{"formula": "α-TiNBr", "sg": "Pmmn, No. 59", "xc": "r2SCAN+rVV10", "density [g/cm^3]": 4.30, "energy relative to competing phases [meV atom⁻¹]": -46, "cohesive energy [eV atom⁻¹]": 5.36}
{"formula": "ScHf5 intermetallic", "sg": "P-62m, No. 189", "xc": "r2SCAN", "density [g/cm^3]": 11.51, "energy relative to competing phases [meV atom⁻¹]": -3, "cohesive energy [eV atom⁻¹]": 5.98, "density of states at the Fermi level [per eV per atom]": 0.60}